First-principles data

formula & space group & method & theoretical lowest direct bandgap [eV] & theoretical fundamental gap including spin–orbit effects [eV] & theoretical density [g/cm3] & E$_{compound}$ − E$_{competing}$ phases [meV per atom] & observed \\
\hline
AsSBr & P21/c & HSE06+D3 & 2.91 & 2.73 & 4.18 & -13 & AsSBr (phase not stated): band gap 2.5 eV (temperature dependence of conductivity) \\